Calculations on SrCr2Sb2 (space group No. 164) with HSE06 yield an elastic tensor component C13 of 29.90 GPa, an elastic tensor component C33 of 71.69 GPa, an elastic tensor component C44 of 23.94 GPa, a largest local magnetic moment (spin contribution) of 4.010 Bohr magnetons, a ν_H of 0.304 and a polycrystalline longitudinal sound velocity of 3.803 km s⁻¹.
Calculations on AlS (space group P63/mmc) with HSE06+D3 yield a computed bandgap of 2.47 eV.